optB88-vdW//rev-vdW-DF2 gives the SiCl<sub>3</sub> adsorbate on the silicon-terminated (111) face of NiSi<sub>2</sub> already covered by 13.0 additional silicon atoms per square nanometer (slab area 1.15 × 10⁻¹⁴ cm² per cell) (remark: the same calculation in rev-vdW-DF2 missed its lab check on clean surfaces; the surface itself rearranges) a reaction energy to form it from the gases HCl, SiH<sub>4</sub> and H<sub>2</sub> of -3.64 eV and an E<sub>ads</sub> − E<sub>ads</sub>(clean surface), positive if weaker of -0.16 eV.